Calculated properties

Within r²SCAN+rVV10 on r²SCAN geometries, the recoil ejection of SiCl(OH) from the surface of α-quartz SiO2(0001) with 9.7 geminal silanols per nm², then modified (OH replaced by Cl: 0.7 per nm²) (kick along the outward normal to the group SiCl(OH) as a whole, which has 2 Si-O bonds to the surface and whose Si lies 1.60 Å below the highest atom, 1.44 nm² cell at 0 K) (remark: not checked against measurements) is found to have a frozen-atom removal energy (to take neutral SiCl(OH) far away with every atom frozen) of 11.37 eV.

The recoil ejection of Cu from the surface of bare Cu(100) (kick 25° from the outward normal at a random open azimuth to the Cu atom, which has 8 Cu-Cu bonds to the surface and is outermost, 1.01 nm² cell at 0 K) was studied in r²SCAN (remark: this method missed its lab check on differences between elements' cohesive energies), where its frozen-atom removal energy (to take neutral Cu far away with every atom frozen) equals 4.54 eV.

Within PBEsol on r²SCAN geometries, the recoil ejection of SiCl from the surface of bare p(2×2) buckled-dimer (100) surface of silicon modified by adding 1.7 HCl per square nanometer (whole SiCl group kicked along the outward surface normal, 3 Si–Si bonds to the surface, group's Si atom 1.94 Å below the topmost atom, 1.18 nm² cell, 0 K) (remark: the same calculation in r2SCAN missed its lab check on differences between elements' cohesive energies) is found to have a frozen-atom removal energy (to take neutral SiCl far away with every atom frozen) of 6.04 eV.

Within PBEsol on r²SCAN geometries, the recoil ejection of H from the surface of H/Si0.5Ge0.5(100)-(2×1) (1 H per dimer atom) + HCl (1.6 nm⁻²) (H bonded to 1 surface Ge atom and 0.49 Å lower than the highest atom, initial velocity along the outward normal, 1.22 nm² supercell, T = 0 K) (remark: not checked against measurements) is found to have a frozen-atom removal energy (to take neutral H far away with every atom frozen) of 3.16 eV.